Calculated properties

With rev-vdW-DF2, we obtain for the band of the skeletal bend at N bonded to two C and Hf (mixed with the skeletal bend at Hf bonded to two N and two O; one mode per cell) at the reacting site before the step O-H* + (O)2Hf(NEtMe)2* → (O)3Hf(NEtMe)* + HNEtMe (earlier: Hf(NEtMe)4 binds at O-H and loses NEtMe as HNEtMe, then the grafted group loses NEtMe as HNEtMe to another O-H) on amorphous SiO2 with 4.1 OH per nm² (1.5 nm² cell) (remark: such values missed their lab check in r2SCAN+rVV10; one small patch, and a learned potential made the glass) a wave number (harmonic) of 432 cm⁻¹.
With r2SCAN, we obtain for Fe migration by the vacancy mechanism in RuSi in Pm-3m (on Ru's site, paired with a vacancy of Ru, rich limits set by the pure elements or spontaneous vacancies, ignoring other compounds) (remark: this method missed its lab check; an upper bound; diffusion in real samples may be far faster) a Q with thermal equilibrium vacancies (Ru-rich limit) of 4.83 eV and a Q with thermal equilibrium vacancies (Si-rich limit) of 4.56 eV.
With r²SCAN+rVV10, we obtain for SiH$_{2}$I$_{2}$ on fluorinated bixbyite Y$_{2}$O$_{3}$(111) (3.1 bridging F/nm²) (coverage 0.52 per nm², intact) (remark: not checked against measurements; at best metastable, as a reacted form is lower in r2SCAN+rVV10) an E$_{ads}$ (negative for stable adsorption) of -1.58 eV.
With r²SCAN ΔSCF on r²SCAN+rVV10 geometries, we obtain for a surface Zr atom (bonded to 5 O, and to O of the adsorbate; 1.1 Å below the adsorbate-free surface's top heavy atom) beside intact adsorbed CF3COOH on clean monoclinic ZrO$_{2}$($\bar{1}$11) slab (coverage 0.75 per nm²) (remark: its lab check passed, but had no case like this; its calibration, in a metal, may not carry over; at best metastable, as a reacted form is lower; a bond of the surface opens; less sure for a transition metal in a compound) a Zr 3d5/2 BE (vs. E$_{vac}$ of the adsorbate-free surface, one-point calibration to experiment) of 186.67 eV.
Calculations on an O vacancy with added N near the Al$_{2}$O$_{3}$/GaN(0001) interface (0.8 Å into the amorphous Al2O3 from interface 1, the Ga face, (0001), of GaN against Al2O3) with r2SCAN (remark: one site in one model; shallow levels aren't counted) yield an equilibrium charge state with E$_{F}$ = E$_{VBM}$ of GaN of 1 e and a most stable defect charge when the Fermi energy is at the bottom of the GaN conduction band of -1 e.
Calculations on wurtzite ZnO with Ca on 25% of the cation sites ((0001) film at +2% biaxial strain, one quasi-random Zn36Ca12O48 cell, lowest unconstrained path found for polarization reversal in 48 formula units) with r²SCAN+rVV10 (remark: not checked against measurements) yield a ferroelectric switching barrier of 34.6 meV per formula unit.
Calculations on a Ta atom (bonded to 5 F, and to Co and Si of the surface) of intact adsorbed TaF5 on adsorbate-free (111) surface of CoSi$_{2}$ with Si/Co/Si as its top three atomic layers (coverage 0.91 per nm²) with PBEsol ΔSCF on r²SCAN+rVV10 geometries (remark: its lab check passed, but had no case like this; partly dissociated, with a bond stretched by over 18%; its calibration, in a metal, may not carry over; less sure for a transition metal in a compound) yield a Ta 4f7/2 core-level binding energy relative to E$_{F}$ (calibrated against one experimental peak) of 25.23 eV.
Calculations on the step running along the [010] direction on the (100) facet of cubic Co in Fm$\bar{3}$m (unreconstructed, one layer high, from the vicinal (301) surface with terraces 5.2 Å wide) with r²SCAN+rVV10 on rescaled PBEsol geometries (remark: this method missed its lab check; a single point with large forces left, so relaxing it would change the energy) yield an energy to form one repeat length of step edge of 628 meV and a step energy per unit length of 179.3 meV/Å.
Calculations on an O atom (bonded to 2 In and 1 Zn; 2.60 Å from the defect) at an O vacancy holding one H (charge +1; as H on metal; the missing O was bonded to 3 In and 1 Zn; nearest metals In at 2.0 Å, In at 2.3 Å, Zn at 2.6 Å, In at 2.7 Å and In at 3.6 Å) in amorphous oxide of In and Zn in the atomic ratio 1:3 with r2SCAN (remark: such values missed their lab check; a learned potential made the glass) yield an oxygen-17 quadrupolar coupling C_Q of -3.03 MHz and a η (EFG) of 0.79.
With DD-r²SCAN, we obtain for interstitial Fe in monoclinic HfO2 in P21/c (in its lowest form at each charge) (remark: the supercell may bias an open shell's anisotropy; not checked against measurements) a linear strain dependence of the formation energy under in-plane biaxial tension on (001), defect charge +1, Fermi level pinned at the valence band edge of -103 meV/% and a linear coefficient of E$_{f}$(ε) for uniaxial stress in the [100] direction, ε > 0 in tension, charge state +1, ε$_{F}$ at the VBM of -30 meV/%.
Calculations on the reaction Zr(CH3O)(MeCp)2(CH3)* → Zr(cyclo[C(CH2)CHCHCHCH])(CH3O)(MeCp)(CH3)* + H* on Al-terminated D023-ZrAl3(110) with optB88-vdW//rev-vdW-DF2 (remark: the same calculation in rev-vdW-DF2 missed its lab check) yield an activation barrier relative to the adsorbed reactant of 1.64 eV and a TS energy vs. gas-phase reactant of 0.17 eV.
Calculations on the gas-phase dissociation YPhCl2 → YCl2 + Ph with ωB97M-V//ωB97X-D3(BJ) (remark: not checked against measurements) yield a bond dissociation energy D_0 of 3.51 eV.
Calculations on the etch step *Al + *NH + HF(g) + HF(g) → *Al-F + *NH-H + HF(g) (HF splitting its H-F bond over Al and NH, with a second HF as the proton's relay) on AlN(10$\bar{1}$0) with all outermost Al and N atoms singly capped by F and H respectively (0.93 nm² cell) with HSE06-D3(BJ)//r²SCAN+rVV10 yield a theoretical electronic gap of the starting thin slab model, counting surface states of 6.05 eV, an E$_{HOMO}$ − E$_{vac}$ of the slab before reaction of -9.18 eV and an E$_{LUMO}$ − E$_{vac}$ of the slab before reaction of -3.14 eV.
Calculations on a vacancy on the Mg sublattice neighboring a Cd-for-Mg substitution in periclase (MgO) (in the lowest form on its migration path) with HSE06 (remark: not checked against measurements) yield an Ω$_{rel}$ for q = -2 with E$_{F}$ at the valence-band maximum of 13.3 Å^3 and a relaxation volume in charge state -2 with the Fermi level at the conduction band minimum of -7.3 Å^3.
With transition-state theory on RPBE//r²SCAN+rVV10, we obtain for the reaction O-H* + HfCl4 → O-HfCl3* + HCl (first ligand exchange) on Si(111), with one OH on each top Si atom (1.15 nm² cell) (remark: r2SCAN+rVV10 missed its lab check on barriers) a common logarithm of the barrier-crossing frequency per free site, in s⁻¹, from the gas at 1 Torr and 300 °C of -10.1 and a common logarithm of the barrier-crossing frequency per free site, in s⁻¹, from the gas at 1 Torr and 400 °C of -8.7.
Calculations on the gas-phase ligand-exchange reaction MoHCl$_{4}$ + AlH$_{3}$ → MoH$_{2}$Cl$_{3}$ + AlH$_{2}$Cl with PBE0-D3(BJ)//ωB97X-D3(BJ) (remark: not checked against measurements) yield an enthalpy change of the reaction at 298 K of -111.8 kJ mol⁻¹.
Calculations on V_In near the Al$_{2}$O$_{3}$/In$_{0.5}$Ga$_{0.5}$As(001) interface (As-terminated In$_{0.5}$Ga$_{0.5}$As) (8.4 Å into the In0.5Ga0.5As from interface 2, the lower As-terminated (001) face of In0.5Ga0.5As against Al2O3, at a site bonded to 4 As) with HSE06 (remark: one site in one model; the defect moves or rebonds away from this site) yield a total spin magnetization in charge state +3 of 0.00 Bohr magnetons and a shortest As···As separation across the vacancy, charge state +3 of 2.47 Å.
With rev-vdW-DF2, we obtain for the overall reaction Ni(CO)$_{4}$ (g) + Al(CH$_{3}$)$_{3}$ (g) → NiAl (s) + 4CO (g) + 3CH$_{3}$ (g) (remark: this method missed its lab check, putting depositions too far uphill) an electronic energy of reaction of 6.90 eV, a reaction free energy ΔG(T = 200 °C, p$_{i}$ = 1 bar for each gas) of 3.27 eV, a reaction free energy ΔG(T = 300 °C, p$_{i}$ = 1 bar for each gas) of 2.60 eV and a reaction free energy ΔG(T = 400 °C, p$_{i}$ = 1 bar for each gas) of 1.94 eV.
Calculations on a Ti interstitial defect in hexagonal MoP in P$\bar{6}$m2 with r2SCAN (remark: not checked against measurements) yield an E$_{sol}$(Ti) vs. bulk Ti of 5.58 eV.
Calculations on the reaction TiCpCl3* → TiCpCl2* + Cl* on Si-terminated C54-TiSi2(111) precovered with 3.3 (Cp) per nm² (1.82 nm² cell) with RPBE//rev-vdW-DF2 (remark: only an estimate, as no saddle converged; the reactant is unbound in this method, so this means little) yield an activation barrier relative to the adsorbed reactant of 0.54 eV.
With harmonic transition-state theory on rev-vdW-DF2, we obtain for the N$_{2}$O* → N$_{2}$* + O* step on the (111) facet of Ir precovered with 1.9 hfac per nm² (1.61 nm² cell, hfac: hexafluoroacetylacetonate) (remark: this method missed its lab check on clean surfaces' barriers) a log10(k$_{f}$/s⁻¹) at 200 °C of 12.9, a log10(k$_{f}$/s⁻¹) at 300 °C of 13.0, a log10(k$_{f}$/s⁻¹) at 400 °C of 13.1, a log10 of the reverse rate coefficient in s⁻¹ per surface site at 300 °C, for unit coverages of the reacting species of -6.0 and a decadic logarithm of the reactive sticking coefficient at 300 °C in the absence of blocking by the layer of -0.2.
With B3LYP-D4/C-PCM, we obtain for the aqueous cleavage of the Ge-H bond of GeH(SiH3)2-H (a cluster model of SiGe) by water (helped by H3PO4) (3 further explicit waters, etchant at 1 mol/L, direct path with no adduct) (remark: this method missed its lab check; ωB97M-V's barriers for Ge and SiGe are far above those from measured etch rates) a ΔG at 25 °C from the lower to the upper of the two points defining the ωB97M-V barrier of 144.1 kJ mol⁻¹.
Calculations on the reaction Pd* + 2 Cl* + 2 HNMe2(g) → Pd vacancy + Pd(NMe2)2(g) + 2 HCl(g) at a top Pd atom (originally bonded to 4 Cl) on α-PdCl$_{2}$(110) slab (1.55 nm² cell) with HSE06-D3(BJ)//r²SCAN+rVV10 (remark: r2SCAN+rVV10 missed its lab check on which materials etch) yield a ΔE$_{rxn}$ per atom removed (overall reaction) of 6.57 eV.
Calculations on a shorted FeCAP made of (001)-oriented Pca21 HfO$_{2}$ and Mo(110) electrodes (8 cation planes thick, bcc Mo strained to fit the film, abrupt single-domain model, polarization counted from cubic fluorite, polarized from bottom to top, with one O moved from the film's outermost layer into the electrode at the top interface, one per 79 Å², neutral cell, planes counted from the interface that the polarization points away from) with r²SCAN+rVV10 (remark: not checked against measurements) yield a layer-resolved density of states at E$_{F}$ for cation layer 1 of 0.10 per eV per cation, a layer-resolved density of states at E$_{F}$ for cation layer 2 of 0.0057 per eV per cation, a layer-resolved density of states at E$_{F}$ for cation layer 3 of 0.00029 per eV per cation, a layer-resolved density of states at E$_{F}$ for cation layer 4 of 2.3e-05 per eV per cation, a layer-resolved density of states at E$_{F}$ for cation layer 5 of 5.3e-05 per eV per cation and a layer-resolved density of states at E$_{F}$ for cation layer 6 of 0.00072 per eV per cation.
With HSE06, we obtain for near-interface oxygen vacancy in a-ZrO$_{2}$/a-SiO$_{2}$ (2.0 Å into the amorphous ZrO2 from interface 2, at a site bonded to 3 Zr, Fermi level at the VBM of amorphous ZrO2, against O2 molecules) (remark: one site in one model; not converged with the cell's size; not checked against measurements) a defect formation energy E$_{f}$ for q = +1 of 1.20 eV.
Calculations on the gas-phase abstraction Ti(CH3CH(CH3)O)4 + OH → Ti(CH3CH(CH3)O)3(CH3C(CH3)O) + H2O with ωB97X-D3(BJ) yield a molar reaction entropy Δ$_{r}$S at T = 298 K and p = 1 bar of 15.2 J/(mol K) and a ΔZPE_rxn of -2.8 kJ mol⁻¹.
Calculations on the reaction CH3CH(CH3)N* → CH3C(CH3)N* + H* on Al/Cu-terminated θ-CuAl2(101) with harmonic transition-state theory on r²SCAN+rVV10//rev-vdW-DF2 (remark: the same calculation in rev-vdW-DF2 missed its lab check on barriers) yield a log10(k$_{f}$/s⁻¹) at 200 °C of -0.2, a log10(k$_{f}$/s⁻¹) at 300 °C of 2.1, a log10(k$_{f}$/s⁻¹) at 400 °C of 3.7 and a log10 of the reverse rate coefficient in s⁻¹ per surface site at 300 °C, for unit coverages of the reacting species of 2.2.
Calculations on the recoil ejection of WH from the surface of pristine W(110) after an uptake of 4.7 H atoms nm⁻² (kick along the outward normal to the group WH as a whole with ligands that it shared with its neighbours, which has 10 W-W, 1 W-H and 2 H-W bonds to the surface and whose W lies 1.11 Å below the highest atom, 0.85 nm² cell at 0 K, one trajectory after a recoil of 11.4 eV, the departing fragment being the kicked atoms with any ligands that hung on them, less any that have broken away) with r²SCAN molecular dynamics yield an E$_{kin}$,n of the outgoing fragment at 16.19 fs of 10.00 eV, an E$_{kin}$,n of the outgoing fragment at 31.59 fs of 8.34 eV, an E$_{kin}$,n of the outgoing fragment at 48.84 fs of 6.70 eV, an E$_{kin}$,n of the outgoing fragment at 70.84 fs of 4.71 eV, an E$_{kin}$,n of the outgoing fragment at 95.04 fs of 3.09 eV and an E$_{kin}$,n of the outgoing fragment at 125.43 fs of 1.94 eV.
Calculations on gaseous IrCl(OH) (name: chloro(hydroxo)iridium) with binary-encounter-Bethe (BEB) theory on G0W0 levels//ωB97X-D3(BJ) (remark: not checked against measurements) yield an electron-impact ionisation rate coefficient for Maxwellian electrons at kT = 2 eV of 3.1e-16 m³/s, an electron-impact ionisation rate coefficient for Maxwellian electrons at kT = 3 eV of 2.6e-15 m³/s, an electron-impact ionisation rate coefficient for Maxwellian electrons at kT = 5 eV of 1.7e-14 m³/s and an electron-impact ionisation rate coefficient for Maxwellian electrons at kT = 10 eV of 8.3e-14 m³/s.
With r2SCAN, we obtain for an O atom (bonded to 2 In and 1 Zn; to 3 In and 1 Zn without the defect; 2.06 Å from the defect) at interstitial H (charge +1; as a hydroxyl; nearest metals Zn at 2.6 Å, In at 2.7 Å, In at 3.0 Å, In at 3.0 Å and In at 3.0 Å) in a-InGaZnO (In:Ga:Zn = 2:1:1) (remark: such values missed their lab check; a learned potential made the glass; includes a lasting rearrangement of the glass) an oxygen-17 quadrupolar coupling C_Q of 2.58 MHz and a η (EFG) of 0.76.
Calculations on Fe on Ga's site next to Ge on Ga's site in beta-Ga2O3 in C2/m (charge +1, spin 5/2, on the Ga site with 4 O at a mean 1.84 Å and the Ga site with 6 O at a mean 2.00 Å, about C1 symmetry, nucleus: Ge with 4 O at 1.75 to 1.77 Å, part of the defect, 3.51 Å from the atom with the most spin) with r²SCAN on HSE06 geometries (remark: the sign means little, as η is near 1) yield a ⁷³Ge NQCC (eQV_zz/h) of 18.8 MHz.
Calculations on diffusion of the interstitial O along the coincidence interface of RuAl(110) with Ta-terminated WC-type TaN(0001) (matched at 6:10 surface cells, rotated by 24.7°, TaN strained by 1.6% and -0.5%) with PBEsol (remark: the same calculation in r2SCAN missed its lab check; an idealized interface) yield an activation energy for migration along [001] of 1.79 eV, an activation energy for migration along [1$\bar{1}$0] of 1.80 eV, a migration barrier along the easiest direction, referenced to bulk of 0.41 eV and a migration barrier in the easiest direction minus the bulk's, plus the segregation energy of -1.46 eV.